Formula & System & Functional & Remark & Electric quadrupole coupling constant C_Q of the O-17 nucleus [MHz] \\
\hline
amorphous InGaZnO$_4$ with a low mass density of 5.53 g cm⁻³ & O atom (bonded to 3 In and 1 Zn at 1.98 to 2.32 Å), defect-free quenched configuration #4 & r2SCAN with semicore states & such values missed their lab check; a learned potential made the glass & -2.46 \\